Mo₂Nb₅Ti₅ in C2/m was studied in HISS, where its electronic density of states near the Fermi level (within about 0.4 eV) equals 0.950 states/eV per atom.
Within HISS, a two-dimensional structure of strontium iodide (SrI₂) in R3̄m (number of layers: 3) is found to have an average electron effective mass of 0.54 m_e.